First-principles data

* AcB2IO4 [P-1]: r²SCAN theoretical minimum vertical band gap in the presence of SOC 3.77 eV
* Ag4InP10 [R3m]: r²SCAN bare Drude plasma energy 2.26 eV, lowest principal unscreened plasma frequency 1.53 eV, lowest bulk plasmon energy 16.05 eV, total solar absorptance of an opaque surface 68 %, VLT (10 nm film) 47 %, hyperbolic spectral bandwidth Δ(ħω) 0.00 eV
* La6N4P [Cmcm]: r²SCAN single-crystal elastic constant C44 41.8 GPa, single-crystal elastic constant C55 50.8 GPa, single-crystal elastic constant C66 53.2 GPa
* BCu2Rh4Y2 [I4/mmm]: r²SCAN plasma frequency ω_p 3.93 eV, √⟨v_F²⟩ 6.44 ×10⁵ m/s, product of electrical resistivity ρ and carrier mean free path λ 20.7 ×10⁻¹⁶ Ω m², smallest intraband plasma frequency 3.01 eV, highest plasma frequency ω_p in any direction 4.32 eV, ρλ along the most favorable axis 17.4 ×10⁻¹⁶ Ω m²
* CaPd3Si2 [P6/mmm]: r²SCAN bare Drude plasma energy 5.33 eV, lowest principal unscreened plasma frequency 4.00 eV, lowest bulk plasmon energy 17.29 eV, Q_LSP (−ε′/ε″) at 633 nm 0.61, total solar absorptance of an opaque surface 40 %, VLT (10 nm film) 42 %
* Li4O6OsSc [C2]: r²SCAN mean atoms-in-molecules (AIM) charge on Li 0.90 e, mean atoms-in-molecules (AIM) charge on Sc 2.05 e, mean atoms-in-molecules (AIM) charge on Os 2.23 e, mean atoms-in-molecules (AIM) charge on O -1.32 e
* As2FeZr [P4/nmm]: r²SCAN mean atomic spin moment of iron including its induced spin density 2.69 μB
* GeRa2 [Pnma]: r²SCAN E_f -0.47 eV per atom
* Ag2Br4Ge [Fdd2]: r2SCAN+rVV10 4d-projected electron count per Ag site in the occupied bands 9.9, occupied Ag 4d band centre relative to the VBM -2.44 eV, 4s-projected electron count per Ge site in the occupied bands 2.0, occupied Ge 4s band centre relative to the VBM -6.43 eV, 4p-projected electron count per Ge site in the occupied bands 1.7, 4p-projected electron count per Br site in the occupied bands 5.4
* AgPt12Sb3 [P4/mmm]: r²SCAN reflectance at 450 nm 62 %, reflectance at 550 nm 61 %, reflectance at 633 nm 60 %, reflectance at 650 nm 60 %
* C6H8Cl3NO [P21/c]: r2SCAN+rVV10 shifted to the HSE06 gap long-wavelength refractive index 1.73, electronic contribution to the dielectric constant 2.98, n at 589 nm 1.76, optical birefringence (λ → ∞) 0.189, birefringence at a wavelength of 589 nm 0.212, Abbe no. 27
* Mg2P2Se6 [C2/m]: r2SCAN+rVV10 3p-projected electron count per P site in the occupied bands 3.0, 4p-projected electron count per Se site in the occupied bands 4.7, occupied Se 4p band centre relative to the VBM -2.20 eV
* Ni3RhTi4 [R-3m]: r²SCAN optical dielectric constant (real part, 633 nm) 3.6, imaginary part of the dielectric constant at a wavelength of 633 nm 9.8
* LaLiNpO5 [C2/c]: HSE theoretical direct band gap 3.85 eV
* CrHf2Pd [P4/mmm]: r²SCAN bare Drude plasma energy 4.67 eV, lowest principal unscreened plasma frequency 4.61 eV, lowest bulk plasmon energy 13.21 eV, Q_LSP (−ε′/ε″) at 633 nm 0.07, total solar absorptance of an opaque surface 43 %, VLT (10 nm film) 25 %
* Hf4MnPd3 [P4/mmm]: r²SCAN E_f -0.49 eV per atom
* NaOPaSe2 [Cmcm]: r2SCAN shifted to the HSE06 gap theoretical onset–gap separation (E_onset − E_gap) 0.02 eV, direct absorption onset at α = 10 μm⁻¹ 2.01 eV, α_direct at λ = 589 nm 16 per μm, photovoltaic efficiency limit of a 0.5 μm film from direct optical transitions 27.7 %
* BaF6Hf [R-3m]: r²SCAN hole effective mass in the ab plane 2.4 mₑ, c-axis hole mass m_h,c 14 mₑ
* NZr2 [P42/mnm]: r²SCAN (remark: metallic, and in good metals electrons carry most of the heat) electronic contribution to the thermal conductivity at 300 K (Wiedemann–Franz law) 27 W/m·K, B/G ratio 2.58, longitudinal elastic wave velocity (v_l) 6.44 km s⁻¹, transverse acoustic velocity 3.26 km s⁻¹, Debye-averaged speed of sound 3.65 km s⁻¹, θ_D 430 K, minimum phonon thermal conductivity 1.1 W/m·K
* Cu2Ge2La [P4/nmm]: r²SCAN absorption cross section per unit volume of a small sphere in water from 400 to 700 nm 16 μm²/μm³, absorption cross section per unit volume of a small sphere in water from 700 to 1350 nm 7.6 μm²/μm³
* CaLa2N [R3m]: r2SCAN+rVV10 volume scaling exponent of the magnetic moment 0.15, K 37.7 GPa
* BaBiIMg [R-3m]: HSE theoretical direct band gap 1.74 eV, bandgap calculated with spin–orbit coupling (SOC) 1.14 eV, theoretical minimum vertical band gap in the presence of SOC 1.16 eV
* MgV2O6 [Amm2]: r²SCAN B/G ratio 3.21, longitudinal elastic wave velocity (v_l) 5.87 km s⁻¹, transverse acoustic velocity 2.76 km s⁻¹, Debye-averaged speed of sound 3.10 km s⁻¹, θ_D 376 K, minimum phonon thermal conductivity 1.0 W/m·K
* Cu4ZnS4 [I-42m]: r²SCAN average Bader volume of Cu 12.9 Å^3, average Bader volume of Zn 10.8 Å^3, average Bader volume of S 22.3 Å^3